Computed values

tetragonal HfThSi2O8 (space group I-4m2, tetragonal) by r²SCAN+rVV10 -> calculated widest gap near the Fermi level 5.166 eV, calculated gap between filled and empty levels 5.166 eV
Ge2SSe, 2D slab by HSEsol -> calculated widest gap near the Fermi level 1.993 eV, calculated gap between filled and empty levels 1.993 eV
tetragonal Ga4P3As (space group P-4m2, tetragonal), Al dopant on a Ga site (next to 2 As and 2 P), 1 of 16 replaced by HSE06@PBE -> calculated widest gap near the Fermi level 2.012 eV, calculated gap between filled and empty levels 2.012 eV [measured: GaP0.75As0.25 (alloy, F-43m): band gap = 2.12 eV (300 K, indirect, single-crystal epitaxial film, optical measurement)]
triclinic LaCu2InO4 (space group P-1, triclinic), Hg dopant on an In site, 1 of 4 replaced by HSE -> calculated widest gap near the Fermi level 1.627 eV, calculated gap between filled and empty levels 0.355 eV, net spin moment of the cell 1 μB, largest spin moment on one atom 0.426 μB